Calculations on ferroelectric TaLiO3 [R3c, no. 161] with MACE-MPA-0+D3(BJ) (machine-learned potential) yield a shear modulus (VRH average) of 89.64 GPa, a Young's modulus E in the Hill approximation of 218.1 GPa, a single-crystal elastic constant C11 of 234.8 GPa, a single-crystal elastic constant C12 of 54.32 GPa, a single-crystal elastic constant C13 of 81.78 GPa and a single-crystal elastic constant C33 of 252.0 GPa. As measured, it has a shear modulus of 92.02 GPa (trigonal, 298 K, Hill average of single-crystal elastic constants), a Young's modulus of 200 GPa (approximate value), a C11 of 233 GPa (trigonal, single crystal), a C12 of 47 GPa (single crystal, 298 K), a C13 of 79 GPa and a C33 of 276 GPa (298 K).